| Compound | Space group | Case | Functional | Result |
|---|---|---|---|---|
| Mo$_3$Si | Pm-3n | vacancy-mediated Os diffusion, on Mo's site, paired with a vacancy of Mo | DFT-r2SCAN | Bader charge on Os at the saddle point -1.12 e; magnetic moment of Os at the transition state 0 μ_B; V$_{rel}$ (saddle point) -3.1 Å3; minimum Os-Mo distance at the transition state 2.47 angstrom; minimum Os-Si distance at the transition state 2.55 angstrom |
| Mo$_2$C | Pbcn | Os$_{i}$ diffusion, axes a < c < b | DFT-r2SCAN | Bader charge on Os at the saddle point -0.39 e; magnetic moment of Os at the transition state 0 μ_B; V$_{rel}$ (saddle point) 16.6 Å3; minimum Os-C distance at the transition state 2.19 angstrom; minimum Os-Mo distance at the transition state 2.32 angstrom |
| PtAl$_2$ | Fm-3m | Os on the Al site | DFT-r2SCAN | Bader charge on Os -0.33 e; Os site moment, m(Os) 0 μ_B; Ω$_{rel}$ -0.9 Å3; shortest Os-Pt interatomic distance 2.57 angstrom; shortest Os-Al interatomic distance 2.92 angstrom |